When monoclinic ordered Sn$_{0.125}$Si$_{0.875}$ [No. 6] is calculated with DFT (PBE), the mean Sn-site bond distance (CN = 4) is 2.559 Å.
We ran r2SCAN meta-GGA on monoclinic Sc$_2$GeSnO$_7$ [No. 8] and found that its mean Sn-site bond distance (CN = 4) is 1.961 Å.
When monoclinic ordered Sn$_{0.25}$Si$_{0.75}$ [No. 5] is calculated with r2SCAN meta-GGA, the mean Sn-site bond distance (CN = 4) is 2.630 Å.
When monoclinic ordered Sn$_{0.75}$Si$_{0.25}$O$_2$ [No. 5] is calculated with DFT (PBEsol), the mean Sn-site bond distance (CN = 4) is 2.054 Å.
We ran r2SCAN meta-GGA on monoclinic ordered Sn$_{0.4}$Si$_{0.6}$O$_2$ [No. 5] and found that its mean Sn-site bond distance (CN = 4) is 1.929 Å.
When monoclinic SnGe$_3$O$_7$ [No. 5] is calculated with r2SCAN meta-GGA, the mean Sn-site bond distance (CN = 4) is 2.347 Å.
We ran DFT (PBE) on monoclinic ordered Ge$_{0.8125}$Sn$_{0.1875}$ [No. 8] and found that its mean Sn-site bond distance (CN = 4) is 2.639 Å.
We ran r2SCAN meta-GGA on monoclinic Mg$_2$GeSnO$_6$ [No. 9] and found that its mean Sn-site bond distance (CN = 4) is 1.943 Å.